Computed values

Within r2SCAN, LaPd5Sn2 [Immm] is found to have a colour parameter L* of 80, an a* value of -1, a CIE 1976 b* coordinate of 8 and a metric chroma C*ab of 8.
Li2BaSrAsP [P3m1] was studied in r2SCAN, where its Li–As nearest-neighbor distance equals 2.60 Å, its Li–P nearest-neighbor distance equals 2.60 Å, its Li–Sr nearest-neighbor distance equals 3.21 Å and its Ba–P nearest-neighbor distance equals 3.41 Å.
Cs3DyEr2Se6 [C2/m, #12] was studied in r2SCAN+rVV10, where its Er–Se nearest-neighbor distance equals 2.86 Å, its Dy–Se nearest-neighbor distance equals 2.87 Å and its Cs–Se nearest-neighbor distance equals 3.55 Å.
Within r2SCAN, Rh4Pt3Sn [C2/m, #12] is found to have an unscreened intraband plasma energy of 3.61 eV, a lowest principal unscreened plasma frequency of 3.50 eV, a localised surface plasmon Q factor (−ε1/ε2) for 633 nm light of 0.82, a solar absorptance of an opaque sample of 25 %, a visible light transmittance of a 10 nm film of 18 % and a spectral width of the indefinite-permittivity range of 0.00 eV.
Sc2NiPtSb2 [Pm, #6] was studied in r2SCAN, where its bulk-to-shear modulus ratio equals 1.80, its vl equals 5.02 km s⁻¹, its transverse speed of sound equals 2.84 km s⁻¹, its Debye-averaged speed of sound equals 3.16 km s⁻¹, its θD equals 346 K and its κL,min equals 0.81 W m⁻¹ K⁻¹.
Within r2SCAN, KCuHfS3 [Cmcm, #63] is found to have a bulk modulus B of 45 GPa.
C16H20CoO10 [P-1] was studied in r2SCAN+rVV10, where its electron occupation of the 3d subshell per cobalt atom equals 7.2, its occupied Co 3d band center relative to the valence band maximum equals -1.79 eV, its electron occupation of the 1s subshell per hydrogen atom equals 0.6, its occupied H 1s band center relative to the valence band maximum equals -7.38 eV, its electron occupation of the 2p subshell per carbon atom equals 2.6 and its occupied C 2p band center relative to the valence band maximum equals -5.98 eV.
Within r2SCAN, Y4IrZn3 [P4/mmm, #123] is found to have an interband ε2 at 3 eV of 12 and an interband ε2 at 5 eV of 8.1.
Within r2SCAN, BaCoPdSb2 [P4/nmm, #129] is found to have a DOS at EF with SOC of 0.43 per eV per atom.
Sc11Ir4Al9 [Cmmm, #65] was studied in r2SCAN, where its DOS at EF with SOC equals 0.43 per eV per atom and its spin-orbit-corrected cohesive energy E_coh equals 4.97 eV per atom.
NaBi3O4I2 [Amm2, #38] was studied in r2SCAN, where its hole effective mass along the b axis equals 0.65 m_0 and its m*h,a equals 0.79 m_0.
Pd4Pt5Cu2 [C2/m] was studied in r2SCAN, where its optical reflectivity R at 450 nm equals 66 %, its optical reflectivity R at 550 nm equals 72 %, its optical reflectivity R at 633 nm equals 75 % and its optical reflectivity R at 650 nm equals 76 %.